First-principles data

| crystal | space group | system | functional | remark | result |
|---|---|---|---|---|---|
| Mn5Fe2Co7 | P4/mmm | - | GGA-PBEsol | - | total magnetic moment per atom 2.1 μB/atom |
| CuFeBi | P4/nmm | - | GGA-PBEsol | - | total magnetic moment per atom 0.8 μB/atom |
| ordered Hf0.5Ti0.5VN2 | Pmm2, #25 | +1.6% uniaxial strain along [001], other dimensions held | r2SCAN meta-GGA | - | mean density of states in a window of roughly ±0.2 eV centred on E_F 0.594 states/eV per atom; E_strained − E_unstrained 3.587 meV/atom; uniaxial stress (tension positive) 7.379 GPa |
| SmAu2Ge2 | I4/mmm, #139 | - | PET-OMat-S (machine-learned potential) | without LO-TO splitting | highest phonon wavenumber at q = 0 (without LO–TO splitting) 258 cm^-1 |
| KHgN3O6 | R3 | - | vdW-DF-cx | - | second-order elastic constant C33 36.29 GPa; second-order elastic constant C44 15.50 GPa; Poisson's ratio from the Hill-averaged bulk and shear moduli 0.347; speed of sound (longitudinal, polycrystalline) 3.362 km s⁻¹; shear sound speed (polycrystalline) 1.629 km s⁻¹; Debye temperature Θ_D from the average sound velocity 224.1 K |
| BaPtSi3 | I4mm, #107 | - | GGA-PBEsol | - | cell volume per atom 19 Å³ per atom |
| NiRh2Ge3 | P-3m1, #164 | - | GGA-PBEsol | - | heat of formation -0.3 eV atom⁻¹ |
| Zr3Pt2NiGe3 | P3m1 | - | PET-OMat-S+D3(BJ) (machine-learned potential) | without LO-TO splitting | highest phonon wavenumber at q = 0 (without LO–TO splitting) 266 cm^-1 |
| tetragonal beta-bismuth(III) oxide | - | +1% uniaxial strain along [110] | HSE06 hybrid DFT | - | mean transverse strain ε_trans -0.138 % |
| ordered Al0.5Ga0.5Te | P4/nmm, #129 | -1% biaxial strain in the (001) plane | rev-vdW-DF2 | doubtful: the k-mesh, or the interpolation on it, may be too coarse | mean density of states in a window of roughly ±0.2 eV centred on E_F 0.439 states/eV per atom |
| Be3Zn4S5Se2 | R3m | - | GGA-PBEsol | - | electron band mass 0.23 mₑ |
| C8H10N2O6 | P1, #1 | +1.2% uniaxial strain along [100] | HSE06+D3(BJ) | - | theoretical VBM–CBM gap 4.4 eV |